Task: estimate the RPBE//PBE0-D3(BJ) result for the gas-phase reaction Ir(hfac)(CO)2 → Ir(hfac)(CO) + CO (hfac: hexafluoroacetylacetonate) (remark: not checked against measurements).
Answer: ΔH_r(T = 298 K) 268.5 kJ/mol

Task: estimate the PBE0-D3(BJ) result for the gas-phase reaction BHCl2 → BCl2 + H (remark: not checked against measurements).
Answer: ΔH_r(T = 298 K) 419.9 kJ/mol and reaction entropy ΔS at T = 298 K and p = 1 bar 117 J/(mol K)

Q: What does RPBE//PBE0-D3(BJ) give for the gas-phase reaction NbBr3 → NbBr2 + Br (remark: not checked against measurements)?
A: The ΔH_r(T = 298 K) is 344.0 kJ/mol.

Q: What does r²SCAN-D4//ωB97X-D3(BJ) give for IrH(CO)4 + SiH4 → Ir(SiH3)(CO)4 + H2 (silylation, gas phase) (remark: not checked against measurements)?
A: The ΔH_r(T = 298 K) is -26.3 kJ/mol.

Q: What does CCSD(T)//ωB97X-D3(BJ) give for the gas-phase reaction RuO4 + Si(OSiH3)3 → RuO3 + Si(O)(OSiH3)3 (second reactant: a molecular model of an E′ centre, which is a threefold Si with an unpaired electron; surface modeled: silica) (remark: not checked against measurements; the pair has a much lower bound form, so the molecule may stay on the site instead)?
A: The ΔH_r(T = 298 K) is -115.2 kJ/mol.

Q: What does CCSD(T)//PBE0-D3(BJ) give for the gas-phase reaction ZrCp2Cl2 + NH3 → ZrCpCl2(NH2) + CpH (remark: not checked against measurements)?
A: The 298 K reaction enthalpy is 88.0 kJ/mol.

Task: estimate the ωB97M-V//ωB97X-D3(BJ) result for the homogeneous gas reaction in which Co(CH2CHCH2)(CO)3 and AlCl3 swap ligands to yield CoCl(CO)3 and Al(CH2CHCH2)Cl2 (remark: not checked against measurements).
Answer: ΔH_r(T = 298 K) 51.4 kJ/mol, reaction Gibbs energy Δ_rG at 100 °C and 1 bar 28.7 kJ/mol, reaction Gibbs energy Δ_rG at 200 °C and 1 bar 23.1 kJ/mol, reaction Gibbs energy Δ_rG at 300 °C and 1 bar 17.6 kJ/mol and reaction Gibbs energy Δ_rG at 400 °C and 1 bar 12.0 kJ/mol

Q: What does PBE0-D3(BJ) give for the gas-phase reaction Si(CH3)3(OCH(CH2N(CH3)2)(CH3)) → CH3N(CH3)CH2C(CH3)O + SiH(CH3)3 (remark: not checked against measurements)?
A: The ΔH_r(T = 298 K) is 160.1 kJ/mol and the reaction entropy ΔS at T = 298 K and p = 1 bar is 188 J/(mol K).

Task: estimate the optB88-vdW//PBE0-D3(BJ) result for the gas-phase reaction SiF2(CH3)2 → SiF(CH2)(CH3) + HF (remark: not checked against measurements).
Answer: ΔH_r(T = 298 K) 379.5 kJ/mol

Task: estimate the rev-vdW-DF2//PBE0-D3(BJ) result for the gas-phase reaction AlH2(EtCp) → AlH + cyclo[C(CH2CH3)CHCH2CHCH] (remark: the same calculation in ωB97M-V missed its lab check).
Answer: ΔH_r(T = 298 K) 191.4 kJ/mol

Task: estimate the r²SCAN-D4//PBE0-D3(BJ) result for the gas-phase reaction Y(NEtMe)3 + NH3 → Y(NH2)(NEtMe)2 + HNEtMe (remark: not checked against measurements).
Answer: 298 K reaction enthalpy 2.7 kJ/mol

Task: estimate the rev-vdW-DF2//PBE0-D3(BJ) result for the gas-phase reaction Zn(C2H5)(dmap) → Zn(C2H5) + dmap (dmap: 1-dimethylamino-2-propoxide) (remark: not checked against measurements).
Answer: ΔH_r(T = 298 K) 340.8 kJ/mol